Within PET-OMat-S (machine-learned potential), Hf4Mo2BN (space group P-3m1) is found to have a mean atomic volume of 16.1 Å^3/atom. Within PET-MAD-S 1.6 (machine-learned potential), HfZr2TiN4 (space group Imm2) (-0.75% biaxial strain in the (001) plane) is found to have a mean atomic volume of 11.2 Å^3/atom.